| formula | symmetry | method | theoretical absorption edge offset above E_g [eV] | lowest photon energy with direct absorption coefficient α_dir ≥ 10 μm⁻¹ [eV] | ideal solar cell efficiency for a 0.5 μm thick absorber with direct absorption only [%] |
|---|---|---|---|---|---|
| SrRuO3 | C2/m | r2SCAN shifted to the HSE06 gap | 0.08 | 2.05 | 24.4 |